Simulation summary

Compound	Space group	Case	Method	Remark	Result
trigonal yttrium copper telluride (YCuTe2)	P3m1, #156	Cu-site Ni (Ni_Cu)	DFT-HSE06	-	E(0/1−) - E_VBM 0.76 eV; E_CBM - E(0/1−) 0.37 eV
sulvanite NbCu3Te4	-	Nb-site vanadium	DD-RSH-CAM	-	E(0/1−) - E_VBM 0.40 eV; E_CBM - E(0/1−) 1.23 eV; E(1−/2−) - E_VBM 1.08 eV; E_CBM - E(1−/2−) 0.55 eV
CuAu-ordered AlGaAs2	P-4m2, #115	Al interstitial (Al_i)	DFT-HSE06	-	E(3+/1+) - E_VBM 0.35 eV; E_CBM - E(3+/1+) 1.49 eV
LiBO2	I-42d	interstitial B	r²SCAN with HSE06 band edges	further charges may be stable	E(3+/1+) - E_VBM 3.54 eV; E_CBM - E(3+/1+) 5.67 eV; E(1+/1−) - E_VBM 5.69 eV; E_CBM - E(1+/1−) 3.52 eV; E(1−/2−) - E_VBM 7.34 eV; E_CBM - E(1−/2−) 1.88 eV
monoclinic copper zinc indium sulfide (Cu2ZnIn2S5)	Cm, #8	Zn-site Li (Li_Zn)	DFT-HSE06	-	E(0/1−) - E_VBM 0.06 eV; E_CBM - E(0/1−) 1.10 eV
rock-salt PbTe	Fm-3m, #225	Te-site vacancy (V_Te)	DFT-HSE06	further charges may be stable	E(2+/0) - E_VBM 0.77 eV; E_CBM - E(2+/0) 0.38 eV
rhombohedral silver cadmium phosphide (Ag2Cd3P10)	R3m, #160	interstitial H atom (H_i)	DD-RSH-CAM	-	E(1+/1−) - E_VBM 0.99 eV; E_CBM - E(1+/1−) 0.48 eV
amorphous O0.6667Hf0.3333	-	Hf-site Rh (Rh_Hf), avg. over sites	DFT-HSE06	this method failed its lab check; a learned potential made the glass	E(2−/3−) - E_VBM 3.98 eV; E_CBM - E(2−/3−) 1.67 eV; E(1−/3−) - E_VBM 3.61 eV; E_CBM - E(1−/3−) 2.04 eV
IrP2	P21/c	P vacancy, site 4e at 0.34 0.62 0.13	DD-RSH-CAM	further charges may be stable	E(1+/0) - E_VBM 0.42 eV; E_CBM - E(1+/0) 0.52 eV
monoclinic Sr2Sb2O2Se3	C2/m, #12	Sr-site Nd (Nd_Sr)	DFT-HSE06	By its imaginary polar vibration the perfect crystal would distort at 0 K, and these numbers are for the undistorted form; 4f levels left out	E(1+/1−) - E_VBM 0.76 eV; E_CBM - E(1+/1−) 0.40 eV
monoclinic Li3SbO4	P2/c, #13	Sb-site W (W_Sb)	r²SCAN with HSE06 band edges	-	E(1+/0) - E_VBM 4.07 eV; E_CBM - E(1+/0) 1.08 eV; E_CBM - E(0/1−) 0.63 eV
cristobalite-type BPO4	I-4	interstitial Cu	DD-RSH-CAM	further charges may be stable	E(1+/1−) - E_VBM 8.79 eV; E_CBM - E(1+/1−) 3.63 eV